- 3-atom Re cluster on bare β-Si<sub>3</sub>N<sub>4</sub>(0001), energetically preferred flat adsorption geometry: r2SCAN+rVV10 (remark: the surface is metastable, as it has a lower form) shortest Re-Re distance in the cluster 2.34 Å, min. distance to a surface nitrogen atom 1.95 Å, Q<sub>Bader</sub> of the cluster 1.31 e, Hirshfeld net spin population N↑ − N↓ of the cluster 0.9 μB, adhesion energy relative to the free cluster frozen in its supported geometry (positive = bound) 13.31 eV